At the r2SCAN+rVV10 level, a short-circuited capacitor of tetragonal P4mm PbZr0.5Ti0.5O3(001) with Rh-terminated RhAl(001) electrodes (17 cation planes thick, ending in (Zr,Ti)O2, ordered alloy, CsCl-type RhAl strained to fit the film, abrupt single-domain model, at the interface that the polarization points away from) (remark: not checked against measurements; the electrode is strained by up to 5.2%) shows an areal density of contacts from the film's O to the electrode's Rh of 12.6 per nm², a shortest length of contacts from the film's O to the electrode's Rh of 2.07 Å, a mean length of contacts from the film's O to the electrode's Rh of 2.07 Å, an areal density of contacts from the film's Zr to the electrode's Rh of 12.6 per nm², a shortest length of contacts from the film's Zr to the electrode's Rh of 3.07 Å and a mean length of contacts from the film's Zr to the electrode's Rh of 3.07 Å.